Calculations on UMgF6 [Fm-3m] with r2SCAN+U yield a magnetization M of 0.25 μB per atom.
With r2SCAN+U, we obtain for CoPbF4 [I4_1/a] a magnetization M of 0.00 μB per atom.
Calculations on Co3Sn4 [C2/m] with r²SCAN yield a magnetization M of 0.00 μB per atom.
Calculations on C4H10CuN12 [P2_1/c] with r2SCAN+rVV10 yield a magnetization M of 0.04 μB per atom.